Calculated properties

Compound & Space group & Case & Theory & Remark & Dopant segregation energy at the site closest to the fault plane, taken from the side of the polar fault with the lower dopant energy, negative values meaning segregation is favored [eV] & Minimum segregation energy over sites near the planar fault, for the side of the polar fault on which the defect has the lower energy, negative if bound to the fault [eV] \\
\hline
SiC & P63mc & Ga on Si's site at the single Shockley stacking fault (4,2) on (0001), polytype 6H, Zhdanov numbers along the outward normal of the Si face, net charge -1 & PBEsol on r²SCAN geometries & not checked against measurements & 0.013 & -0.042 \\